First-principles data

Formula, System, Method, Remark, Shortest Mo–F bond [angstrom], Largest bonded Mo–F distance [angstrom], Adsorbate–surface Mo–O bond length [angstrom], Height h above the top non-H atom of the adsorbate-free slab [angstrom]
fluorinated wurtzite ZnO(10-10) (F coverage 11.9 nm⁻²), "Mo atom (bonded to 6 F, and to O of the surface) of intact adsorbed MoF6, adsorption density 0.75 nm⁻²", r²SCAN+rVV10, "the surface is metastable, as it has a lower form; partly dissociated, with a bond stretched by over 18%; at best metastable, as a reacted form is lower; a bond of the surface opens", 1.84, 2.26, 1.70, 0.3